| Formula | Space group | System | Functional | V/N [A^3/atom] |
|---|---|---|---|---|
| ScZr4TiSn4 | P4/m | - | DFT-PBEsol | 21.8 |
| Ir5CoAl4 | P4/mmm | +1% biaxial strain in the (001) plane | MACE-MPA-0 (machine-learned potential) | 13.6 |
| Mg2Pd6B | Fm-3m | - | MS-PBEl | 14.5 |
| TiCdMg2 | P4/mmm | - | DFT-PBEsol | 19.2 |